Computed values

Ru4Ni5Pt (space group Amm2), on the lattice of Co4Ni5Pt by GGA-PBEsol => mean distance to the nearest neighbour 2.469 Å, mean distance from the Ru site to its 12 nearest neighbours 2.493 Å
BaMnO2 (space group P3121) by r²SCAN => magnetic moment 1.2 μB/atom